{"formula": "Ag2PdO2", "sg": "Immm, #71", "xc": "PBE", "longest Pd bond length in the first coordination shell [Å]": 2.061}
{"formula": "PdAuSn6Bi2", "sg": "P2", "case": "+1.2% biaxial strain in the (100) plane", "xc": "PBEsol", "longest Pd bond length in the first coordination shell [Å]": 2.879, "strain perpendicular to the (100) plane [%]": -1.243}
{"formula": "PdNiGeSi", "sg": "Pm, #6", "case": "-1% [100] uniaxial strain", "xc": "r2SCAN", "longest Pd bond length in the first coordination shell [Å]": 2.971, "average strain perpendicular to the loading direction [%]": 0.378}
{"formula": "MnCoPdNi", "sg": "Pmm2, #25", "case": "biaxial ε_∥ = -1%, (001) plane", "xc": "PBE", "longest Pd bond length in the first coordination shell [Å]": 2.759, "strain perpendicular to the (001) plane [%]": 0.835}